Calculated properties

With DFT-HSE06, we obtain for substitutional tungsten on the barium site (WBa) in trigonal barium disilicide (P-3m1, #164) (1 of 9 replaced) a substitution energy of 4.70 eV.

With MACE-MPA-0 (machine-learned potential), we obtain for I substituting for Te (site 4 of 6) in Ge3Bi2Te6 (Cm) (1 in 18) (remark: doubtful: it includes the strain energy of another functional's geometry) a substitution energy of 0.00 eV.

Calculations on a neutral oxygen interstitial (Oᵢ) in hexagonal GaO₃Sc (P6₃/mmc, #194) (pure-element reservoirs, 30-atom supercell) with DFT-PBEsol yield a formation energy of 0.28 eV.

Calculations on a neutral lutetium vacancy defect (VLu) in orthorhombic LuAP (LuAlO₃) (Imma, #74) (supercell of 40 atoms) with DFT-PBEsol yield a net spin moment of the cell of 2.967 μB and a largest spin moment on one atom of 0.524 μB.

Calculations on a (100)-oriented tetragonal AsNpS surface (P4/nmm, #129) (film thickness 7.6 Å) with PBEsol+D3(BJ) yield a work function of 3.78 eV.

Calculations on a 2D slab of monoclinic ordered Sn₀.₇₅Ge₀.₂₅SSe (Pm, #6) (2 layers thick) with HSEsol yield a calculated smallest direct gap of 1.234 eV.

Calculations on substitutional iron on the rhodium site (FeRh) (site 1 of 2) in orthorhombic MoRh₂ (Pnma, #62) (1 of 16 replaced) with DFT-HSE06 (remark: doubtful: it includes the strain energy of another functional's geometry) yield a substitution energy of 2.21 eV.

Calculations on Cu4Sn (P4/nbm) with PET-OMAD-S (machine-learned potential) (remark: doubtful: the cell is unstable against strain in DFT) yield an elastic constant C11 of 93.89 GPa, an elastic constant C12 of 165.4 GPa, an elastic constant C13 of 81.58 GPa, an elastic constant C33 of 180.9 GPa and an elastic constant C44 of 5.53 GPa.

With DFT-HSE06, we obtain for a (11-20)-oriented trigonal Au₂Ge₂ScY surface (P3m1, #156) (film thickness 4.4 Å) (remark: doubtful) a calculated band gap of 0.25 eV.

Calculations on substitutional aluminum on the tin site (AlSn) in orthorhombic Ge₂SnZr₅ (Fmmm, #69) (1 of 4 replaced) with r2SCAN+SOC yield a substitution energy of 0.85 eV.

Calculations on a (101)-oriented tetragonal CoRhTi₄ surface (P4/mmm, #123) (film thickness 11.4 Å) with DFT-PBEsol (remark: doubtful: the cell isn't fully relaxed) yield a work function of 3.31 eV.

With DFT-PBEsol, we obtain for a thin film exposing the (11-20) face of AuFePt₂ (roughly 8 angstroms thick) a work function of 5.01 eV.